Calculations on Pb_Si (site 4 of 4) in La2NiCuSi4 in C2, No. 5 (on 1 of 16 sublattice sites) with r²SCAN yield a N(E) within ~0.4 eV of E_F of 0.317 states/eV per atom.

With optB88-vdW, we obtain for Ni substituting for Co (6-fold site) in Hf4Co7Ge6 in Im-3m (14.3% Ni) a N(E) within ~0.4 eV of E_F of 0.582 states/eV per atom.

Calculations on CaSi3 in I4/mmm, No. 139 with HSE yield a N(E) within ~0.4 eV of E_F of 0.281 states/eV per atom.

With optB88-vdW, we obtain for TaW2 in I4/mmm, No. 139 a N(E) within ~0.4 eV of E_F of 0.424 states/eV per atom.

With r2SCAN+SOC, we obtain for Sc3CoRh2Pt6 in C2/m, No. 12 a N(E) within ~0.4 eV of E_F of 0.643 states/eV per atom, a largest on-site spin moment of 2.044 Bohr magnetons and a max. abs. orbital moment on a single atom of 0.054 Bohr magnetons.

With r2SCAN+SOC, we obtain for Hf8C3N3 in P-1, No. 2 a N(E) within ~0.4 eV of E_F of 0.423 states/eV per atom.

Calculations on CaAg4Bi in F-43m with HSE yield a N(E) within ~0.4 eV of E_F of 0.322 states/eV per atom.

Calculations on neutral V_Fe (site 4 of 4) in Fe7Ni in R-3m, No. 166 (simulation box of 32 atoms) with r²SCAN yield a N(E) within ~0.4 eV of E_F of 0.549 states/eV per atom, a DOS spin polarization near E_F of -47.93 %, a net magnetic moment of the simulation cell (spin only) of 75.1 Bohr magnetons and a largest on-site spin moment of 2.912 Bohr magnetons.

Calculations on a neutral Au vacancy in Sr2Au in I4/mcm (24-atom cell) with GGA-PBEsol yield a N(E) within ~0.4 eV of E_F of 0.817 states/eV per atom.

With vdW-DF3-opt1, we obtain for Cu3Au-type VIr3 a N(E) within ~0.4 eV of E_F of 0.692 states/eV per atom.

With r2SCAN+SOC, we obtain for Zr_Hf in Ca3HfPd4 in P4/mmm, No. 123 (on 1 of 4 sublattice sites) (remark: doubtful) a N(E) within ~0.4 eV of E_F of 0.484 states/eV per atom.

Calculations on HfNbPt14 in Cmmm, No. 65 with r²SCAN yield a N(E) within ~0.4 eV of E_F of 0.825 states/eV per atom and a ΔH_mix relative to HfPt7 (I4/mmm) and NbPt7 (I4/mmm) of -0.390 meV atom⁻¹.

With GGA-PBEsol, we obtain for a neutral Sn-on-Ga antisite in Nb5GaSn2 in C2/c (32-atom cell) a N(E) within ~0.4 eV of E_F of 0.621 states/eV per atom.

With optPBE-vdW, we obtain for Te_Se (6-fold site) in Sc6ZrSe8 in I4/mmm, No. 139 (on 1 of 16 sublattice sites) a N(E) within ~0.4 eV of E_F of 0.606 states/eV per atom.

With GGA-PBEsol, we obtain for Pt_Ir in SrIr2Ge2 in I4/mmm, No. 139 (on 1 of 10 sublattice sites) a N(E) within ~0.4 eV of E_F of 0.306 states/eV per atom.

Calculations on ScAlGe in P4/nmm with DFT-LDA yield a N(E) within ~0.4 eV of E_F of 0.514 states/eV per atom.

With GGA-PBEsol, we obtain for neutral V_Ba (site 2 of 2) in Ba3Zn4Ge2 in C2/m, No. 12 (simulation box of 27 atoms) a N(E) within ~0.4 eV of E_F of 0.579 states/eV per atom.

Calculations on BaYMn4P4 in P4/mmm, No. 123 with r²SCAN yield a N(E) within ~0.4 eV of E_F of 0.441 states/eV per atom, a DOS spin polarization near E_F of 5.22 % and a largest on-site spin moment of 2.170 Bohr magnetons.

Calculations on Sr2Cu3O5 in Cmmm with GGA-PBEsol yield a N(E) within ~0.4 eV of E_F of 0.267 states/eV per atom.

Calculations on Ca_Sr in Sr3Ni4Cu4 in I-42m, No. 121 (on 1 of 9 sublattice sites) with HSE (remark: doubtful: the average over energy may be far from the value at the Fermi level itself, and can even change the other way) yield a N(E) within ~0.4 eV of E_F of 0.259 states/eV per atom.

With HSEsol, we obtain for B_C in Sc2RuAgC in P4/mmm, No. 123 (on 1 of 6 sublattice sites) a N(E) within ~0.4 eV of E_F of 0.441 states/eV per atom.

Calculations on neutral Ta_Zr in Zr4TaN4 in I4/m, No. 87 (simulation box of 36 atoms) with HSE yield a N(E) within ~0.4 eV of E_F of 0.242 states/eV per atom.

Calculations on Ti3Se2 in I4/mmm, No. 139 with rVV10 yield a N(E) within ~0.4 eV of E_F of 0.698 states/eV per atom.

Calculations on Sn_Ge in zinc germanium diarsenide in P-4m2, No. 115 (on 1 of 8 sublattice sites) with HSE yield a N(E) within ~0.4 eV of E_F of 0.024 states/eV per atom.